* Hf2ZrNi [P4/mmm], Co substituting for Ni, 1 in 8: DFT (r2SCAN) unit-cell edge length a 3.193 Å, unit cell dimension c 7.464 Å, average distance from the impurity site to the 8 nearest atoms 2.737 Å, relative change in volume per atom -0.166 %
* PtS [P42/m], Ru substituting for Pt (site 3 of 3), 6.25% Ru: DD-r²SCANH computed width of the largest electronic gap close to EF 0.651 eV, computed energy of the lowest unoccupied state relative to the highest occupied state 0.651 eV [experiment: undoped PtS (P42/mmc): band gap 0.64 eV (thermal gap)]
* Ga2AuBa [Cmcm]: DFT-PBEsol (remark: without LO-TO splitting) highest phonon wavenumber at q = 0 (without LO–TO splitting) 180 cm^-1
* Cd6Se5Te [Pmm2], neutral V_{Cd} (site 4 of 4), 24-atom simulation cell, with respect to the elemental phases: SevenNet-0+D3(BJ) (machine-learned potential) ΔEf 2.51 eV